Calculated properties

Formula	Symmetry	Case	Functional	Result	expt.
tau-manganese aluminum	-	-	r²SCAN	crystal density 4.90 g/cc; ΔE vs. competing phases -66 meV/atom; cohesive energy E_c 3.73 eV per atom; electronic density of states at the Fermi level N(E_F) 0.36 per eV per atom	MnAl (τ (L1_0), P4/mmm): density 5.2 g/cm³
Ti10CoAs5 (321) surface	I422	-	r²SCAN	surface formation energy 1.8 J/m2	-
ZnTi6N4	P63/mmc	double counting: following, bands: r2scan, kelvin: 600	r2SCAN+DMFT at 600 K, paramagnetic	DMFT gap in the paramagnetic phase 0.0 eV; DMFT mass enhancement 1.18; Sommerfeld parameter γ per f.u. in dynamical mean-field theory (DMFT) 16.6 mJ/(mol K²); long-lived local magnetic moment (DMFT) 0.12 Bohr magnetons; DMFT instantaneous local magnetic moment 1.526 Bohr magnetons	-
nickel tungsten oxide (NiWO4)	P2/c	-	spin-polarised G₀W₀@HSE06 (with r2SCAN+U's spin-orbit coupling added)	exchange splitting of the conduction band minimum from G0W0 on top of HSE06 including spin-orbit coupling 0.00 eV; G0W0(HSE06) quasiparticle gap including SOC 4.56 eV; offset of the lowest unoccupied d level above the conduction band edge from HSE06-based G₀W₀ including spin-orbit coupling 0.00 eV	-